Calculated properties

| Formula | System | Theory | Remark | Result |
|---|---|---|---|---|
| a-InGaZnO4 obtained at a quenching rate of 3 K ps⁻¹ | Zn atom (bonded to 4 O at 1.88 to 2.01 Å), defect-free, quenched sample 8 | LAK on r2SCAN geometries | such values missed their lab check; a learned potential made the glass | ⁶⁷Zn NQCC (C_Q) 21.8 MHz |
| amorphous InGaZnO_x (In/Ga/Zn molar ratio 1/3/6) | Zn atom (bonded to 4 O; 2.54 Å from the defect) at interstitial H (charge +1; as a hydroxyl; nearest metals Zn at 2.5 Å, Zn at 2.7 Å, In at 2.7 Å, Zn at 2.7 Å and Ga at 2.8 Å) | LAK on r2SCAN geometries | such values missed their lab check; a learned potential made the glass; includes a lasting rearrangement of the glass | ⁶⁷Zn NQCC (C_Q) 23.7 MHz |
| amorphous In-Ga-Zn oxide (In:Ga:Zn = 1:3:2) | Zn atom (bonded to 4 O at 1.93 to 2.05 Å) (the lower in coupling of 2 such), defect-free, quenched sample 2 | r²SCAN | such values missed their lab check; a learned potential made the glass | ⁶⁷Zn NQCC (C_Q) -20.3 MHz; EFG asymmetry parameter η 0.69 |
| amorphous InGaZnO_x (In/Ga/Zn molar ratio 1/1/2) | Zn atom (bonded to 4 O; 2.87 Å from the defect) at an O vacancy holding one H (charge -1; as H on metal; the missing O was bonded to 1 In and 2 Zn; nearest metals Zn at 1.9 Å, Zn at 2.3 Å, Zn at 2.9 Å, In at 2.9 Å and Zn at 3.3 Å) | LAK on r2SCAN geometries | such values missed their lab check; a learned potential made the glass; it may ionize in a larger cell; metals trap two of the electrons, and in HSE06 such forms are almost never as stable as charge +1; includes a lasting rearrangement of the glass | ⁶⁷Zn NQCC (C_Q) -11.9 MHz |
| Ga-Zn-O in the amorphous phase (Ga:Zn at. ratio 1:5) | Zn atom (bonded to 4 O at 1.90 to 2.30 Å), defect-free, quenched sample 1 | r2SCAN with semicore states | such values missed their lab check; a learned potential made the glass | ⁶⁷Zn NQCC (C_Q) 32.9 MHz |
| amorphous InGaZnO_x (In/Ga/Zn molar ratio 5/1/3) | Zn atom (bonded to 4 O; 3.74 Å from the defect) at an O vacancy (charge +2; the missing O was bonded to 2 In and 1 Zn; nearest metals Zn at 2.0 Å, In at 2.4 Å, In at 2.5 Å, In at 3.4 Å and In at 3.5 Å) | r²SCAN | such values missed their lab check; a learned potential made the glass; the sign means little, as η is near 1 | ⁶⁷Zn NQCC (C_Q) 20.4 MHz; EFG asymmetry parameter η 0.92 |
| amorphous InGaZnO_x (In/Ga/Zn molar ratio 2/1/2) | Zn atom (bonded to 4 O; 2.59 Å from the defect) at interstitial H (charge -1; as a hydroxyl; nearest metals Zn at 2.6 Å, In at 2.7 Å, In at 2.7 Å, In at 2.8 Å and Zn at 3.0 Å) | HSE06 on r2SCAN geometries | such values missed their lab check; a learned potential made the glass; metals trap two of the electrons, and in HSE06 such forms are almost never as stable as charge +1; includes a lasting rearrangement of the glass | ⁶⁷Zn NQCC (C_Q) -19.8 MHz |
| amorphous InGaZnO_x (In/Ga/Zn molar ratio 1/1/4) | Zn atom (bonded to 4 O; 1.82 Å from the defect) at an O vacancy (charge +2; the missing O was bonded to 1 Ga and 3 Zn; nearest metals Zn at 1.8 Å, Zn at 2.3 Å, Zn at 2.3 Å, Ga at 2.3 Å and Ga at 3.2 Å) | LAK on r2SCAN geometries | such values missed their lab check; a learned potential made the glass; includes a lasting rearrangement of the glass | ⁶⁷Zn NQCC (C_Q) -15.3 MHz |
| In-Zn-O in the amorphous phase (In:Zn at. ratio 1:3) | Zn atom (neighbours O at 1.94, 1.96 and 1.97 Å; H at 1.74 Å; nearest metal Zn at 3.03 Å; 1.74 Å from the defect) at an O vacancy holding one H (charge +1; as H on metal; the missing O was bonded to 1 In and 3 Zn; nearest metals Zn at 1.9 Å, In at 2.1 Å, Zn at 2.3 Å, Zn at 2.8 Å and Zn at 3.2 Å) | LAK on r2SCAN geometries | such values missed their lab check; a learned potential made the glass | ⁶⁷Zn NQCC (C_Q) 23.1 MHz; EFG asymmetry parameter η 0.50 |